First-principles data

1. Ca2LaN2 (R-3m), (11-20) surface, 5.5 Å film: TASK WF 1.72 eV
2. Al4Pt2RhRu (P4mm): PET-MAD-S 1.6 (machine-learned potential) lowest zone-centre optic mode frequency (negative when imaginary) 73.21 cm^-1
3. B3CGa4V8 (R3m): SevenNet-l3i5 (machine-learned potential) second-order elastic constant C44 55.68 GPa, highest zone-center phonon frequency of the computed cell 681.2 cm^-1, E_mix (ref. V2GaC and V2GaB, both R3m) -1.407 meV atom⁻¹, Hill-averaged Poisson ratio 0.357, longitudinal wave velocity of the polycrystalline aggregate 5.646 km s⁻¹, shear sound speed (polycrystalline) 2.659 km s⁻¹
4. AgHfTa (P4/nmm), (100) surface plane, 13.5 Å film: DFT (r2SCAN) WF 3.73 eV
5. InPd4Sb3, (010) surface slab, about 11 Å thick (on the ordered crystal's own axes), with P for the outermost Sb: mBEEF WF 5.07 eV
6. GeS (R3m), O incorporated on the S sublattice (OS), 1 in 16: DFT-PBEsol a 3.734 Å, lattice constant c 9.485 Å, mean dopant–neighbour distance over the 6 closest atoms 2.667 Å, per-atom volume change ΔV/V0 -0.654 %
7. Rh7Sn (Fm-3m), Pb incorporated on the Sn sublattice (PbSn), 1 in 4: MS-PBEl (remark: doubtful: it includes the strain energy of another functional's geometry) substitutional energy 1.67 eV
8. Fe4Pt3CuNi (Cm): PET-OMat-S (machine-learned potential) shear modulus (VRH average) 70.39 GPa, Young's modulus (Voigt–Reuss–Hill average) 183.2 GPa, highest zone-center phonon frequency of the computed cell 238.6 cm^-1, E_mix (ref. Fe4Pt3Ni2 and Fe4Pt3Cu2, both C2/m) -1.341 meV atom⁻¹, Hill-averaged Poisson ratio 0.301, longitudinal wave velocity of the polycrystalline aggregate 4.362 km s⁻¹
9. Hf2Pt3Pd, (110) film, about 7 Å thick: v2-sregTM N(E) within ~0.2 eV of EF 0.465 states/eV per atom
10. NaAlP2Se6, neutral Al vacancy in a sheet, 40-atom cell, from the pure elements: DFT (r2SCAN) E_f 5.30 eV
11. Ba2CaO6W (C2/m): DFT (r2SCAN) a 10.30 Å, b lattice parameter 5.943 Å, lattice constant c 5.978 Å, volumetric mass density 6.617 g/cm^3, average nearest-neighbor distance ⟨dNN⟩ 2.133 Å, conventional-cell β 125.4 degrees
12. CoCuPt2, (110) surface slab, about 8 Å thick, with Rh for the outermost Co: DFT (LDA) total magnetic moment per atom 0.50 μB per atom
13. PbSe2Sn2Te (P3m1), (11-20) surface plane, 4.3 Å film: DFT-PBEsol specific surface energy 0.25 J/m²
14. In2Al3PAs4 (Cm), (010) surface, 4.1 Å film: DFT (r2SCAN) specific surface energy 0.61 J/m²
15. Mo6PS7Sr (P1), close pair: r2SCAN+D3(BJ)+SOC (remark: doubtful: it includes the strain energy of another functional's geometry) pair association energy (negative favors association) -1.005 eV
16. Cr5MnTa6 (Immm), (001) surface plane, 19.4 Å film: DFT-PBEsol WF 4.78 eV